First-principles data

Crystal  Symmetry  Case  Theory  Surface energy [J m-2]
anti-Ruddlesden-Popper Ba4Sb2O  I4/mmm  (103) surface, ending in half a plane of Ba over Sb  r2SCAN+rVV10  0.64
La3Ni4Si4  #71  (010)-oriented surface, La3Ni4Si4 termination above La3Ni4Si4  DFT (r2SCAN)  1.40
Tl6SCl4  #128  (101)-oriented surface, Cl termination above Tl  r2SCAN+rVV10  0.29
orthorhombic ZnSb  -  (001)-oriented surface, Zn termination above Sb  DFT (r2SCAN)  0.37
BaNi2Ge2  #139  (001)-oriented surface, half a layer of Ba termination above Ge  DFT (r2SCAN)  0.81
CuAuGa2O4  #187  (11-20)-oriented surface, CuAuGa2O4 termination above CuAuGa2O4  DFT (r2SCAN)  1.15
CsBeAsO4  #33  (010)-oriented surface, O termination above Cs, O and Be  DFT (r2SCAN)  0.43
BaIr2Si9  #15  (001)-oriented surface, Si termination above 2 Si  DFT (r2SCAN)  1.39